Calculated properties

## hydroxylated (-111) face of monoclinic-phase HfO$_2$ bearing 2.3 terminal and 2.3 bridging OH groups per square nanometer, Hf atom (in C16H41HfN4; bonded to 4 N, and to O of the surface) of reacted Hf(NEt2)4 (turned into C16H41HfN4 (with H from the slab, on O)), adsorbed at a surface density of 0.57 × 10¹⁴ per cm²
r2SCAN on r2SCAN+rVV10 geometries results
remark: other products may be lower
initial-state Bader charge of Hf (no core hole): 2.42 e
q$_{Bader}$(Hf) with the core hole (hole charge included): 2.43 e
extra electrons in the adsorbate's Bader volumes with the core hole relative to the ground state (overestimate of charge transfer): 0.24